r2SCAN meta-GGA run on a-InGaZnO₄, O atom (bonded to 2 In and 1 Ga; 3.17 Å from the defect) at an O vacancy (charge 0; the missing O was bonded to 2 Ga and 1 Zn; nearest metals Ga at 1.6 Å, Zn at 1.6 Å, Ga at 1.7 Å, Zn at 3.1 Å and In at 3.3 Å) (remark: such values missed their lab check; a learned potential made the glass) finished: ¹⁷O QCC (C_Q) = 4.91 MHz, asymmetry parameter η of the electric field gradient tensor = 0.71